monoclinic gadolinium yttrium rhodium boride (Gd2Y6Rh5B12) [C2/m, No. 12] was studied in PBE+U, where its V/N equals 14.6 Å³ per atom.